Computed values

According to DFT (LDA), the (10-10) surface of TiMoN2 [P-3m1] (9.8 Å film) (remark: doubtful: it includes the strain energy of another functional's geometry) has a surface energy of 2.37 J m⁻². According to MS1, tetragonal Ti2LaSrO6 [P4/mmm, No. 123] has a DOS within ~0.4 eV of EF of 0.271 states/eV per atom. According to DFT-r2SCAN, a (001)-oriented surface of tetragonal In6Ir4Sr [I-42m, No. 121] (10.0 Å thick) has a WF of 4.21 eV. At the DFT-r2SCAN level, a (100)-oriented surface of tetragonal RhLaGeO [P4/nmm, No. 129] (6.2 Å thick) shows a surface energy of 1.39 J m⁻².